Calculated properties

Calculations on ordered In$_{1.5}$Ga$_{0.5}$S$_2$Te (Cm, No. 8) with rMS-RPBEl (remark: doubtful: the gap is so narrow that the bands may be crossed or inverted) yield a theoretical minimum direct energy gap of 0.060 eV.
Calculations on FrK$_2$Au$_3$Sb$_2$ (R-3m, No. 166) with PET-MAD-S 1.6 (machine-learned potential) yield an atomic volume of 33.0 A^3/atom.
With sX-LDA, we obtain for Cs3K2AgSb2 (R-3m) (-1.2% biaxial strain in the (10-10) plane) a theoretical energy gap of 1.11 eV.
Calculations on HfWO$_5$ (C2/m, No. 12) (+0.5% uniaxial strain along [001]) with r2SCAN (remark: doubtful) yield an electron effective mass of 1.32 m₀.